With r2SCAN, we obtain for RbCuTiN2 [P-4m2] ([100] axis strained by +3%, remaining dimensions unchanged) a ⟨dNN⟩ of 2.206 Å, a minimum first-shell distance around Rb of 2.957 Å and a maximum first-shell Rb–neighbour separation r_max of 3.694 Å. With PBE, we obtain for a 2D sheet of Pt3Te2 (-2% in-plane biaxial strain) a ⟨dNN⟩ of 2.671 Å, a separation of the outermost nuclei along the surface normal of 5.268 Å, a minimum first-shell distance around Te of 2.634 Å and a maximum first-shell Te–neighbour separation r_max of 2.726 Å. With PBEsol, we obtain for NiAgCuIn [Pmmm] (keeping the PtAgCuIn lattice) a ⟨dNN⟩ of 2.772 Å and a mean bond length between the Ni site and its 12 nearest neighbours of 2.814 Å. Calculations on sodium germanate [Cmc2_1] (keeping the Na2SiO3 lattice) with PBEsol yield a ⟨dNN⟩ of 1.892 Å and a mean bond length between the Ge site and its 4 nearest neighbours of 1.763 Å. Calculations on AsAl2BN4 [Pm] (ε_biax = +1.5% in the (001) plane, all other strains zero) with PBE yield a ⟨dNN⟩ of 1.778 Å, a minimum first-shell distance around N of 1.528 Å and a maximum first-shell N–neighbour separation r_max of 2.089 Å. With PBE, we obtain for ordered Ba0.5Sr0.5Ga2 [Pmmm] (keeping the BaCaGa4 lattice) a ⟨dNN⟩ of 2.832 Å and a mean bond length between the Sr site and its 12 nearest neighbours of 3.486 Å. With PBE+D3(BJ), we obtain for 1T-hafnium diselenide (ε_biax = -4.5% in the (0001) plane, all other strains zero) a ⟨dNN⟩ of 2.635 Å, a minimum first-shell distance around Hf of 2.635 Å and a maximum first-shell Hf–neighbour separation r_max of 2.635 Å. Calculations on LuCuNBr [P3m1] (on the lattice of LuCuNI) with PBEsol yield a ⟨dNN⟩ of 2.169 Å. With PBEsol, we obtain for δ′-dititanium nitride [I4_1/amd] (ε_biax = +2% in the (001) plane, all other strains zero) a ⟨dNN⟩ of 2.028 Å, a minimum first-shell distance around Ti of 2.028 Å and a maximum first-shell Ti–neighbour separation r_max of 2.102 Å. With PBEsol, we obtain for ordered In0.5Ga0.25Sc0.25N [I-4] (keeping the In2GaAlN4 lattice) a ⟨dNN⟩ of 1.974 Å and a mean bond length between the Sc site and its 4 nearest neighbours of 2.032 Å. With PBEsol, we obtain for ordered W0.75Mo0.25 [P2/m] (shear strain of +1.5% between the [001] and [010] directions) a ⟨dNN⟩ of 2.712 Å, a minimum first-shell distance around Mo of 2.711 Å and a maximum first-shell Mo–neighbour separation r_max of 2.747 Å. With PBEsol, we obtain for Fe7Ni [P-6m2] ([0001] axis strained by -3%, remaining dimensions unchanged) a ⟨dNN⟩ of 2.335 Å, a minimum first-shell distance around Fe of 2.316 Å and a maximum first-shell Fe–neighbour separation r_max of 2.432 Å. Calculations on a 2D sheet of WSeTe (+1% in-plane biaxial strain) with PBE yield a ⟨dNN⟩ of 2.629 Å, a separation of the outermost nuclei along the surface normal of 3.479 Å, a minimum first-shell distance around W of 2.573 Å and a maximum first-shell W–neighbour separation r_max of 2.741 Å. With PBE, we obtain for GaAlO3 [Cm] (ε_biax = +1% in the (001) plane, all other strains zero) a ⟨dNN⟩ of 1.851 Å, a minimum first-shell distance around O of 1.795 Å and a maximum first-shell O–neighbour separation r_max of 2.130 Å. With PBE, we obtain for Fe3Co5 [Pmm2] (+1.5% uniaxial strain along [001], other dimensions held) a ⟨dNN⟩ of 2.440 Å, a minimum first-shell distance around Fe of 2.424 Å and a maximum first-shell Fe–neighbour separation r_max of 2.493 Å. With PBEsol, we obtain for Ga3P2Sb [I-4m2] (keeping the Ga3As2Sb lattice) a ⟨dNN⟩ of 2.491 Å and a mean bond length between the P site and its 4 nearest neighbours of 2.461 Å. With PBEsol, we obtain for a sheet of Ga4Se3S (+0.5% biaxial strain in its plane) a ⟨dNN⟩ of 2.412 Å, a separation of the outermost nuclei along the surface normal of 4.847 Å, a minimum first-shell distance around S of 2.367 Å and a maximum first-shell S–neighbour separation r_max of 2.367 Å. With PBEsol, we obtain for Ba2NbTiO6 [P4/mmm] (shear strain of +1.8% between the [100] and [001] directions) a ⟨dNN⟩ of 2.169 Å, a minimum first-shell distance around Ti of 2.017 Å and a maximum first-shell Ti–neighbour separation r_max of 2.019 Å. With PBEsol, we obtain for O3-NaRhO2 (ε_biax = +1.5% in the (0001) plane, all other strains zero) a ⟨dNN⟩ of 2.156 Å, a minimum first-shell distance around Na of 2.407 Å and a maximum first-shell Na–neighbour separation r_max of 2.407 Å. With PBEsol, we obtain for ordered Ge0.125Si0.875 [R3] (ε_biax = +2.4% in the (0001) plane, all other strains zero) a ⟨dNN⟩ of 2.363 Å, a minimum first-shell distance around Si of 2.347 Å and a maximum first-shell Si–neighbour separation r_max of 2.471 Å. Calculations on Cs2PbSnCl6 [P4/mmm] (shear strain of +1.8% between the [110] and [001] directions) with PBEsol yield a ⟨dNN⟩ of 2.996 Å, a minimum first-shell distance around Cs of 3.886 Å and a maximum first-shell Cs–neighbour separation r_max of 3.999 Å. With PBE, we obtain for TlNbSn2 [P6_3mc] (keeping the TlNbGe2 lattice) a ⟨dNN⟩ of 2.829 Å and a Sn-site bond distance averaged over the first neighbor shell of 2.876 Å. Calculations on Rb2MnTe2 [Ibam] (shear strain of +3% between the [001] and [100] directions) with PBEsol yield a ⟨dNN⟩ of 3.081 Å, a minimum first-shell distance around Mn of 2.713 Å and a maximum first-shell Mn–neighbour separation r_max of 2.726 Å. Calculations on ordered AlP0.4As0.6 [R3m] (keeping the Ga5P2As3 lattice) with PBEsol yield a ⟨dNN⟩ of 2.398 Å and a mean bond length between the Al site and its 4 nearest neighbours of 2.412 Å.